Calculations on (1-ethyl-1,4-cyclohexadiene)(ethylbenzene)ruthenium adsorbed on a full inhibitor layer of butylphosphonic acid (bound by BuPO3H2 → PC4H10O3* + ½ H2; 5.6 per nm²), less one molecule per cell, on TiN(100) (clean surface) (1.78 nm² surface unit cell, gas-phase pressure of 10 Pa) with transition-state theory on r2SCAN+rVV10 (remark: not checked against measurements; its electronic state is in doubt; with estimated vibrations) yield a log10(equilibrium coverage) of the molecularly adsorbed species at 250 °C, as a fraction of sites and with reactions neglected of -10.2. Calculations on the reaction Al(CH3CH(CH2)CH3)3(g) + IrH(PF3)4(g) → IrAl(s) + 3 CH3C(CH2)CH3(g) + 4 PF3(g) + 2 H2(g) with r2SCAN+rVV10//rev-vdW-DF2 (remark: this method missed its lab check, putting depositions too far uphill) yield a reaction energy (electronic) of 3.34 eV, a reaction Gibbs energy at 200 °C with all gaseous species at partial pressures of 1 bar of -2.38 eV, a reaction Gibbs energy at 300 °C with all gaseous species at partial pressures of 1 bar of -3.43 eV and a reaction Gibbs energy at 400 °C with all gaseous species at partial pressures of 1 bar of -4.46 eV. With LAK on r2SCAN geometries, we obtain for β-Ga2O3 (C2/m) with 2.78% S occupancy of the O sublattice (N_S = 1.6×10²¹ cm⁻³) (periodic array of neutral dopants, site beside 3 Ga (1 of them tetrahedral), at the undoped r2SCAN lattice, no spin-orbit coupling) (remark: not checked against measurements; the valence band edge is ill-defined) a calculated mean energy of the in-gap impurity band above the valence band maximum of 0.29 eV, a calculated in-gap impurity band minimum (energy above the VBM) of 0.12 eV, a calculated upper edge of the in-gap impurity band relative to the VBM of 0.43 eV, a filling fraction of the dopant-induced band in the gap of 100 %, a percentage sulfur character of the dopant-induced band in the gap of 30 % and a degree of localisation of the in-gap impurity band on the atoms neighbouring S of 6 %. Calculations on vacancy-assisted sodium migration in hafnium nitride (Fm-3m) (Hf-substitutional, in a pair with V_Hf, rich limits at Δμ_i = 0 or zero vacancy formation energy, whichever is reached first, without other compounds) with optB86b-vdW on r2SCAN geometries (remark: the same calculation in r2SCAN missed its lab check; diffusion in real samples may be far faster) yield a Hf-rich activation energy for diffusion via equilibrium vacancies of 5.83 eV and a N-rich activation energy for diffusion via equilibrium vacancies of 4.18 eV. With rev-vdW-DF2, we obtain for a layer of C adatoms on C54-TiSi2(131) with Si/Ti termination (lattice constants a < b < c) (periodic surface cell of 1.11 square nanometres) (remark: not checked against measurements; the surface itself rearranges; may be far too high, as forms that rebuild the surface were set aside) an adlayer formation energy per adsorbate at 10.0/nm², with gaseous CH4 and H2 as reference states of 1.93 eV. Calculations on the reaction [C6H6N]* + SiH2I2 → I* + [C6H6N]SiH2I at a full inhibitor layer of aniline (bound by aniline → C6H6N* + ½ H2; 5.4 per nm²) on bare Cu(111) (1.48 nm² cell, gas at 10 Pa) with transition-state theory on rev-vdW-DF2//r2SCAN+rVV10 (remark: not checked against measurements; a lower path may exist; from a constrained structure, not a true saddle; the final products' energy is unknown; with estimated vibrations) yield a log₁₀ of the net reaction rate per surface site (s⁻¹) at 250 °C, side reactions ignored of -42.8, a log₁₀ of the net reaction rate per surface site (s⁻¹) at 400 °C, side reactions ignored of -33.0 and a log₁₀ of the net reaction rate per surface site (s⁻¹) at 550 °C, side reactions ignored of -26.8. With r²SCAN, we obtain for an O atom (bonded to 2 In, 1 Ga and 1 Zn; to 1 In, 1 Ga and 1 Zn without the defect; 2.72 Å from the defect) at interstitial H (charge -1; as H on metal; nearest metals Zn at 1.8 Å, In at 1.8 Å, In at 2.6 Å, In at 3.2 Å and Ga at 3.3 Å) in amorphous InGaZnO4 (remark: such values missed their lab check; a learned potential made the glass; usually not the lowest form at this charge; includes a lasting rearrangement of the glass; the sign means little, as η is near 1) a ¹⁷O quadrupole coupling constant (C_Q) of -2.42 MHz and a η_Q of 0.96. Calculations on Si impurity in iridium (Fm-3m) with optB86b-vdW on r2SCAN geometries (remark: the same calculation in r2SCAN missed its lab check on differences between solutes) yield an equilibrium vacancy-mechanism diffusion activation energy Q, measured from its lowest-energy site of 3.26 eV.